Formula; Symmetry; System; Method; Result
WMoS4; Pmma; sheet, 1 layer; PET-OMAD-S+D3(BJ) (machine-learned potential); cleavage energy 0.89 J/m²
ordered SrZr0.5Ti0.5O3(100) surface; No. 87; d_slab = 11.2 Å; PBEsol; calculated smallest valence-to-conduction band gap at the same k-point 3.058 eV